First-principles data

- bare GaAs(110), etch step CHF3(g) → CHF2 (on 1 As) + F (on 1 Ga) (CHF3 breaking its C-F bond), 1.35 nm² cell: r2SCAN+rVV10 (remark: charges from the smooth valence density) transition-state Bader charge q of the reacting carbon atom 1.52 e, transition-state Bader charge q of the reacting fluorine atom -0.69 e
- bare WC(0001), ending in W, etch step CHF3(g) → CHF2 (on 3 W) + F (on 3 W) (CHF3 breaking its C-F bond), 0.88 nm² cell: r2SCAN+rVV10 transition-state Bader charge of the reacting C atom 1.57 e, transition-state Bader charge of the reacting F atom -0.69 e